Compound & Space group & Case & Method & Remark & Energy of substitution [eV] \\
\hline
tetragonal CuGaBr$_4$ (copper gallium bromide) & I$\bar{4}$, #82 & point defect Cl$_{Br}$, 1 in 20 & HSE & - & -0.29 \\
tetragonal Cs$_2$CaI$_4$ (cesium calcium iodide) & I4/mmm, #139 & point defect Se$_{I}$ (2-fold site), 1 in 20 & r²SCAN & doubtful: the cell's symmetry or starting geometry may have kept it from a lower structure & 2.53 \\
chalcopyrite CdGeAs$_2$ & - & point defect Si$_{As}$, 1 in 16 & rev-vdW-DF2 & - & 1.12 \\
cubic Ag$_3$PSe$_4$ & P$\bar{4}$3n, #218 & point defect Sn$_{P}$, 1 in 4 & LAK & doubtful: it includes the strain energy of another functional's geometry & -0.11 \\
orthorhombic intermetallic Co$_5$Ga$_3$ & Cmmm, #65 & point defect Cd$_{Ga}$ (8-fold site), 1 in 12 & r²SCAN & - & 1.76 \\
orthorhombic Mg$_3$V$_2$O$_8$ (magnesium vanadium oxide) & Cmce, #64 & point defect Co$_{Mg}$ (site 1 of 2), 1 in 6 & r2SCAN+rVV10 & - & 3.82 \\
monoclinic intermetallic Mo$_7$Ag & C2/m, #12 & point defect Zn$_{Ag}$, 1 in 4 & HSE & - & -1.45 \\
ilmenite-type CaSnO$_3$ & - & point defect Sr$_{Ca}$, 1 in 6 & HSE & - & 0.41 \\